Calculated properties

## NiPtSb4 (space group P2/m)
WC results
remark: doubtful: it includes the strain energy of another functional's geometry
formation energy from the elements: -0.24 eV per atom

## CdAg2GeSeTe3 (space group Cm)
HSE06 results
formation energy from the elements: -0.30 eV per atom

## Ca3SrGe2S8 (space group C2)
PBEsol results
formation energy from the elements: -1.39 eV per atom

## Ni3CuBa2P8 (space group P-4m2)
SOGGA results
formation energy from the elements: -0.68 eV per atom

## YH2Cl (space group P6/mmm)
r2SCAN results
formation energy from the elements: -1.28 eV per atom

## MgCsI3 (space group P6_3/mmc)
LDA results
remark: doubtful: it includes the strain energy of another functional's geometry
formation energy from the elements: -1.60 eV per atom

## KRb3Li4Te4 (space group I4mm)
PET-OMat-S (machine-learned potential) results
formation energy from the elements: -1.08 eV per atom

## Zr2MoGe2 (space group P4/mbm)
LAK results
remark: doubtful: it includes the strain energy of another functional's geometry
formation energy from the elements: -0.69 eV per atom